DFT results

Bi at the Σ5 (210)[001] symmetric tilt grain boundary in bcc Mo, one solute atom per 0.89 nm² by PBEsol (remark: only its sign in r2SCAN was checked against measurements) => effect of solute on work of separation, per solute atom, Rice-Wang (positive = cohesion-enhancing, negative = embrittling), without solute rearrangement to other surface sites -2.27 eV